Computed values

At the r2SCAN+rVV10 level, Li3Ir3In2 (space group P-4m2) shows a density of 11.59 g/cm³, an energy above competing phases of 120 meV/atom, a cohesive energy of 4.31 eV/atom and a states at Fermi level of 0.33 per eV per atom.